Simulation summary

[DD-r2SCAN] alpha-Al2O3 (R-3c), C on O's site next to N on O's site, in its lowest form at each charge (remark: not checked against measurements): E(0/-) - E_VBM = 5.44 eV, pressure coefficient of the (0/-1) charge transition level with respect to the valence band edge = 6 meV/GPa, shift per unit pressure of the (0/-1) trap depth measured from the conduction band edge, EC − ET = 44 meV/GPa
[BEEF-vdW on rev-vdW-DF2 geometries] adsorbate-free TiN(100), ordered monolayer of the phosphonic acid C12H24F3O3P (R-PO(OH)2 → RPO3H* + ½ H2, R = 12,12,12-trifluorododecyl), 3.74 molecules per nm², 1 per cell (remark: this kind of calculation missed its lab check; such changes were mostly too negative): work function difference (coated minus uncoated) = 1.35 eV
[r2SCAN+rVV10] otherwise clean InN(10-10), reaction CH3* + H* → CH2* + H2(g) (elimination from an adsorbed fragment; the group's H leaves with the other site's H, and its C atom bonds to that site) at two bonded surface atoms (In-CH3 and N-H), 1.61 nm² cell (remark: other bonds change too): ZPE contribution to the activation energy = -0.04 eV, zero-point energy correction to the reaction energy to the separated products = -0.27 eV
[r2SCAN on r2SCAN+rVV10 geometries] Ru(0001) with a quarter monolayer of atomic oxygen adsorbed at hcp hollows in a (2×2) arrangement, C atom (bonded to 2 H, C and Si) of intact adsorbed (3-aminopropyl)triethoxysilane, coverage 0.57 per nm²: ground-state q_Bader(C) = -0.72 e, final-state Bader charge of C, including the core-hole charge = -1.40 e, core-hole-induced increase in the adsorbate's Bader electron count (overestimates CT) = 0.33